Calculated properties

formula; space group; case; method; remark; result; lab value
NbHfV2O8; C222; -; MACE-MPA-0 (machine-learned potential); doubtful: the cell and its end members may not have kept one structure; energy of mixing ΔE_mix (reference states: NbHf3O8 and NbV3O8, both in space group C222) -13.19 meV atom⁻¹; -
orthorhombic CaCl2; Pnnm; (001) surface, 10.3 Å thin film; DFT (PBEsol); -; surface energy 0.43 J m-2; -
YInN2 (yttrium indium nitride); P4/mmm; (110) surface, 9.5 Å thin film; DFT-LDA; -; workfunction 4.01 eV; -
SrCa2PbO (strontium calcium lead oxide); P4/mmm; -; DFT (PBEsol); -; "crystal density 5.447 g/cm3; avg. NN distance r_NN 2.651 Å; cell parameter a 4.866 Å; lattice constant c 5.034 Å; mean interatomic distance between strontium and its 2 nearest neighbouring atoms 2.517 Å; mean interatomic distance between calcium and its 2 nearest neighbouring atoms 2.433 Å"; -
ZrO2 (zirconium oxide); P4_2/nmc; (100) surface, 14.3 Å thin film; DFT (PBE); doubtful: the cells may differ in a second way, such as a distortion that only some of them made, so their differences needn't come from the stated change; EA 2.41 eV; ZrO2 (phase not stated): electron affinity 2.07 eV
InGaAl5As7 (indium gallium aluminum arsenide); P1; V_As× (site 7 of 7), 28 atoms per supercell, pure elements as reference; MACE-MPA-0 (machine-learned potential); -; defect formation energy 3.48 eV; -
Co-Pd-Ni compound CoPd2Ni; Pmm2; (110) surface, 8.5 Å thin film; WC; doubtful: it includes the strain energy of another functional's geometry; surface energy 2.00 J m-2; -
BiSb3Se3Te3; Cm; atomically thin sheet, number of layers: 2; r2SCAN+D4; -; calculated band gap 0.15 eV; -
SnGeO4; P21/c; -; DFT (r2SCAN); doubtful: it includes the strain energy of another functional's geometry; formation energy from the elements -1.86 eV atom⁻¹; -
ordered Cd0.5Hg0.5S0.5Se0.5; R3m; (11-20) surface, 6.4 Å thin film; DFT (r2SCAN); -; IP 5.81 eV; -
V-Co-Ag compound VCoAg; Imm2; (100) surface, 7.5 Å thin film; DFT (PBE); doubtful; mean density of states in a window of roughly ±0.2 eV centred on E_F 1.112 states/eV per atom; -
MgCd4HgS6 (magnesium cadmium mercury sulfide); Cm; -; SevenNet-0 (machine-learned potential); -; "Hill shear modulus 15.07 GPa; isotropic Young's modulus in the Voigt–Reuss–Hill (VRH) scheme 41.21 GPa; highest Γ-point phonon frequency of the simulation cell 311.3 cm^-1; polycrystalline Poisson's ratio ν (Hill average) 0.367; isotropic aggregate V_P 3.935 km s⁻¹; isotropic aggregate V_S 1.803 km s⁻¹"; -
Al6P3SbAs2; C2; -; DFT (PBE); -; formation energy from the elements -0.47 eV atom⁻¹; -
CrMoO6 (chromium molybdenum oxide); Pm; -; PET-OMAD-S+D3(BJ) (machine-learned potential); -; V/N 14.2 Å³ per atom; -
ScAlGa6O12 (scandium aluminum gallium oxide); P1; -; DFT (PBE); -; "crystal density 5.107 g/cm3; avg. NN distance r_NN 1.881 Å; cell parameter a 6.210 Å; cell parameter along the b axis 6.387 Å; lattice constant c 6.705 Å; mean interatomic distance between scandium and its 4 nearest neighbouring atoms 1.976 Å"; -
WHfLiNaO6; R3; -; PET-OMat-S (machine-learned potential); -; bulk modulus B 110 GPa; -
Li2KAgF4 (lithium potassium silver fluoride); I-4; -; DFT (PBE); -; "crystal density 3.467 g/cm3; avg. NN distance r_NN 2.047 Å; cell parameter a 5.541 Å; mean interatomic distance between silver and its 4 nearest neighbouring atoms 2.385 Å; mean interatomic distance between potassium and its 4 nearest neighbouring atoms 2.630 Å"; -
InGaAlAs3 (indium gallium aluminum arsenide); Imm2; (010) surface, 6.2 Å thin film; DFT (PBE); -; surface energy 0.60 J m-2; -
orthorhombic tridymite (SiO2); C2221; (110) surface, 13.2 Å film; revPBE; -; EA 4.31 eV; SiO2 (amorphous): electron affinity 0.9 eV (298 K)
KRbSn2O3 (potassium rubidium tin oxide); R-3m; V_O×, 28 atoms/cell; DFT (PBE); -; "calculated largest E_g near the Fermi energy 0.446 eV; calculated electronic gap between occupied and empty levels 0.446 eV"; -
Bi4Sb2Te9; -; neutral Bi-on-Sb antisite in a sheet, 30-atom cell, from the pure elements; DFT (r2SCAN); -; defect formation energy -0.35 eV; -
Ta3Ge5Si; C2; (001) surface, 6.8 Å film; DFT (PBE); -; surface energy 1.71 J m-2; -
Mg2SO; P4/mmm; F_S, doped at 1 in 8, biaxially strained by +0.5% in the (001) plane; DFT (PBEsol); -; "calculated largest E_g near the Fermi energy 2.724 eV; calculated electronic gap between occupied and empty levels 0.000 eV"; -
ZrSeTe; P-3m1; As_Se, 1 out of 8; DFT-LDA; doubtful: it includes the strain energy of another functional's geometry; substitution energy 1.55 eV; -